Computed values

Within WC, Zr_Sc (next to 1 Co and 7 Ir) in trigonal Sc3Ir2Co (space group P-3m1, #164) (16.7% Zr doping) is found to have a D(E) averaged from about 0.4 eV below to about 0.4 eV above EF of 0.436 states/eV per atom, a cell spin magnetic moment of 1.351 Bohr magnetons and a maximum spin magnetic moment on a single atom of 0.868 Bohr magnetons.
Within DFT-HSE06, In_Sn in tetragonal U2Ir2Sn (space group P4/mbm, #127) (25% In doping) is found to have a D(E) averaged from about 0.4 eV below to about 0.4 eV above EF of 0.570 states/eV per atom, a spin polarisation of the electronic states near the Fermi level of 24.67 % and a maximum spin magnetic moment on a single atom of 1.888 Bohr magnetons.